GGA-PBE gives the tin tungsten oxide SnWO₅ (space group I4mm, No. 107) (remark: doubtful) a mean electron mass of 1.36 electron masses. GGA-PBE gives Mg₂HfGeO₆ (space group R3, No. 146) a mean electron mass of 0.48 electron masses. GGA-PBEsol gives the zinc sulfide ZnS (space group P6₃mc, No. 186) (+1.6% (11-20) biaxial strain) a mean electron mass of 0.16 electron masses. In experiments on unstrained ZnS (hexagonal (C6v)), the electron mass is 0.28 m_e (single crystal). GGA-PBE predicts that the barium scandium tantalum oxide Ba₂ScTaO₆ (space group P4/mmm, No. 123) (remark: doubtful) has a mean electron mass of 0.44 electron masses. GGA-PBE predicts that Ba4Zr3SnO12 (space group Im-3m) has a mean electron mass of 0.40 electron masses. GGA-PBE predicts that m-ZrO₂ (+0.75% (001) biaxial strain) (remark: doubtful) has a mean electron mass of 1.66 electron masses. PW91 predicts that Ga₃P₂As (space group P3m1, No. 156) (+3.6% [1-100]/[0001] shear strain) has a mean electron mass of 0.18 electron masses. GGA-PBEsol predicts that the magnesium zinc oxide MgZn₅O₆ (space group R3, No. 146) (-2% (0001) biaxial strain) has a mean electron mass of 0.18 electron masses. GGA-PBEsol gives SrCaTi2O6 (space group Cmcm) (-1% biaxial strain in the (001) plane) (remark: doubtful) a mean electron mass of 0.62 electron masses. optB88-vdW gives W₂Se₃S (space group Cm, No. 8) (+3% biaxial strain parallel to (100), zero out-of-plane strain) (remark: doubtful) a mean electron mass of 0.47 electron masses. GGA-PBEsol gives the tin titanium oxide SnTi₂O₆ (space group C222, No. 21) (remark: doubtful) a mean electron mass of 5.27 electron masses. GGA-PBEsol predicts that La₂Zr₂O₇ pyrochlore (+1% strain along the [111] axis, no transverse cell relaxation) has a mean electron mass of 0.97 electron masses. GGA-PBE predicts that Zr₄S₇Se (space group R3m, No. 160) has a mean electron mass of 0.29 electron masses. PBE+SOC predicts that the indium gallium phosphide In₂GaP₃ (space group Imm2, No. 44) (ε_[100] = +1.5%, uniaxial) has a mean electron mass of 0.08 electron masses. GGA-PBE gives the strontium calcium germanide SrCaGe (space group Pnma, No. 62) (lattice parameters set to SrCaSn values) (remark: doubtful: the gap is so narrow that the bands may be inverted) a mean electron mass of 0.06 electron masses. SCAN predicts that ScLuAl2O6 (space group P21/c) has a mean electron mass of 0.52 electron masses. GGA-PBEsol gives an atomically thin sheet of BiSb₅Se₉ a mean electron mass of 0.11 electron masses. GGA-PBEsol predicts that InAl2N3 (space group Cmc21) (-0.75% uniaxial strain along [001]) has a mean electron mass of 0.23 electron masses. LDA predicts that the lithium hafnium fluoride Li₂HfF₆ (space group P-31m, No. 162) has a mean electron mass of 3.25 electron masses. r²SCAN gives the barium strontium hafnium oxide BaSrHf₂O₆ (space group Fm-3m, No. 225) a mean electron mass of 0.49 electron masses. r²SCAN predicts that the cesium yttrium cadmium selenide CsYCdSe₃ (space group Cmcm, No. 63) (+3.6% [010]/[001] shear strain) (remark: doubtful) has a mean electron mass of 0.62 electron masses. mBJ gives the barium zirconium tin oxide Ba₂ZrSnO₆ (space group P4/mmm, No. 123) (-1.2% (001) biaxial strain) a mean electron mass of 0.34 electron masses. PBE+D3(BJ) gives NaSbTe₂ (space group R-3m, No. 166) (ε_[0001] = +2.4%, uniaxial) a mean electron mass of 0.13 electron masses. GGA-PBE predicts that SnGe₃HfSiN₈ (space group Pm, No. 6) (ε_[100] = +0.75%, uniaxial) has a mean electron mass of 0.27 electron masses. GGA-PBEsol predicts that the yttrium niobium oxide YNbO₄ (space group P-4m2, No. 115) (at 3 gigapascals) (remark: doubtful) has a mean electron mass of 0.60 electron masses. LDA predicts that WMoSe4 (space group P-6m2) (+1% biaxial strain in the (0001) plane) (remark: doubtful) has a mean electron mass of 0.72 electron masses. TASK predicts that 4H-SiC (space group P6₃mc, No. 186) has a mean electron mass of 0.33 electron masses. In the lab, it shows an electron mass of 0.36 m_e (4H, 300 K). AM05 predicts that SrSc2TiO6 (space group R32) has a mean electron mass of 1.08 electron masses. LDA predicts that AlB3N4 (space group Imm2) (at 3 GPa) (remark: doubtful: the k-points may have missed a band edge, or a crossing of bands) has a mean electron mass of 1.33 electron masses. rev-vdW-DF2 gives GaB₂N₂P (space group Cm, No. 8) (at 10 gigapascals) a mean electron mass of 0.82 electron masses. PBE+D3 predicts that SiO2 (space group C2/c) (-1.5% biaxial strain in the (001) plane) has a mean electron mass of 0.52 electron masses. Experimentally, SiO2 (amorphous) has an electron mass of 0.5 m_e (film, tunnelling effective mass, thermally grown thin oxide, Fowler-Nordheim tunnelling). GGA-PBEsol gives YScGa2O6 (space group P-3m1) (+3% biaxial strain in the (10-10) plane) a mean electron mass of 0.34 electron masses.